Calculations on TiMo₂SnTe₈ [C2/m] with SevenNet-0 (machine-learned potential) yield a bulk modulus of 18 GPa.
Calculations on Ti₃TaAl₈ [Imm2] (+2% biaxial strain parallel to (010)) with PBE yield a density of states within about 0.4 eV of the Fermi level of 0.486 states/eV per atom.